DFT results

According to r2SCAN-D4/SMD//B3LYP-D4 with 12 explicit outer waters, the aqueous equilibrium [CoCl5(H2O)]²⁻ ⇌ [CoCl5(OH)]³⁻ + H⁺ (remark: the same calculation in ωB97M-V/SMD missed its lab check; the method's mean absolute error on like measurements is 2.6 log units; a species may have a lower form; a closed shell was kept, though an open one is lower; a species often fell apart among outer waters) has a pK_a at 25 °C of 6.6.
According to RPBE-D3//r2SCAN+rVV10, AlMeCl2 adsorbed on β-Si3N4(0001) with 6.0 NH2 and 6.0 NH per nm² (coverage 0.67 per nm², intact) (remark: not checked against measurements; counts from the monomer, though the vapour can be largely dimers) has a binding energy to the surface (negative if bound) of -1.93 eV.
At the RPBE//rev-vdW-DF2 level, NiH(tmeda)Cl adsorbed on Al/Ni-terminated NiAl(110) (tmeda: tetramethylethylenediamine) (remark: the same calculation in rev-vdW-DF2 missed its lab check) shows a formation energy E_f with respect to solid nickel and gaseous CH₄, NH₃, HCl and H₂ of 6.36 eV.
At the RPBE//r2SCAN+rVV10 level, the reaction SiH3CH3(g) → SiH2CH3* + H* (dissociative adsorption; SiH2CH3 goes to the Ge atom and H to the Si atom) at the two atoms of one dimer (bare Si and bare Ge) on hydrogen-passivated (2×1) reconstruction of the silicon (001) surface, outside the reaction site (2.36 nm² cell) (remark: r2SCAN+rVV10 missed its lab check on barriers) shows an Ea (relative to the adsorbed state) of 0.41 eV, a saddle-point energy relative to the separated reactants of 0.40 eV and a reverse activation energy of 1.79 eV.
At the RPBE//rev-vdW-DF2 level, the elementary step SiBrCl₃* + * → SiBrCl₂* + Cl* on TaSi₂(101̄2) with Si termination (remark: the reactant is unbound in this method, so this means little) shows an activation energy (Ea) relative to the adsorbed reactant state of 0.75 eV.
At the HSE06 level, a-In-Ga-Zn-O (In:Ga:Zn = 1:3:2) containing an H_i defect (mean over 3 sites with 1 Ga + 2 Zn around the hydroxyl's O, Fermi level at the conduction band minimum, against ½H2) (remark: a learned potential made the glass; not checked against measurements) shows a formation energy at charge +1 of -0.28 eV.
According to r2SCAN, the bcc Mo(110) / 4 atomic planes of bcc W(110) / bcc Mo(110) junction (listed from the bottom up, strained by up to 0.4%, close-packed rows parallel) (remark: an idealized interface) has a Bader charge per area on the lower Mo (positive = electron loss) of 0.7 e/nm², a net charge per unit area of the W from Bader analysis of -1.4 e/nm² and an electrons lost per unit area by the upper Mo (Bader analysis, negative if gained) of 0.7 e/nm².
At the PBE0-D3(BJ)//ωB97X-D3(BJ) level, dissociative electron attachment to gas-phase PHF yielding H⁻ and PF (remark: not checked against measurements) shows a minimum energy thermochemically required for the reaction at 0 K of 2.42 eV.